Computed values

Task: estimate the ωB97M-V/SMD//B3LYP-D4 with 12 explicit outer waters result for [Fe(C5H7O2)2(H2O)2]+ in water (octahedral, sextet, ligand bound by 4 carbonyl O; ligand, in any protonation state: acetylacetonate).
Answer: total intrinsic atomic orbital (IAO) charge on the outer waters 0.15 e

Task: estimate the ωB97M-V/SMD//B3LYP-D4 with 12 explicit outer waters result for [Cr(CH3N5)(OH)2(H2O)3]+ in water (octahedral, quartet, ligand bound by 1 ring N, protonated at ring N; ligand, in any protonation state: 5-aminotetrazolate).
Answer: total intrinsic atomic orbital (IAO) charge on the outer waters 0.17 e

Q: What does ωB97M-V/SMD//B3LYP-D4 with 12 explicit outer waters give for [PtCl2(OH)2]2− in water (square-planar geometry, singlet state)?
A: The total intrinsic atomic orbital (IAO) charge on the outer waters is -0.56 e.

Task: estimate the ωB97M-V/SMD//B3LYP-D4 with 12 explicit outer waters result for [VOF(OH)(H2O)3] (solvent: water) (octahedral coordination, spin doublet) (remark: a structure keeps a stray imaginary mode).
Answer: total intrinsic atomic orbital (IAO) charge on the outer waters 0.22 e